Calculated properties

formula, case, functional, remark, "E_TS − E_IS, with the reactants adsorbed separately as the initial state [eV]"
elementary step Me-amd_ads + CH3OH_ads → HMe-amd_ads + CH3O_ads on the (0001) facet of Ru, "HMe-amd: N,N'-dimethylacetamidine, Me-amd: N,N'-dimethylacetamidinate", optB88-vdW//rev-vdW-DF2, the same calculation in rev-vdW-DF2 missed its lab check, 0.14
the reaction Mo(N(CH3)2)4* + H* → Mo(N(CH3)2)3* + HN(CH3)2* on Mo(321), -, RPBE//rev-vdW-DF2, "the barrier may be far too high, as the path may not begin at the reactant's lowest pose; only an estimate, as no saddle converged; further bonds break past the saddle", 0.85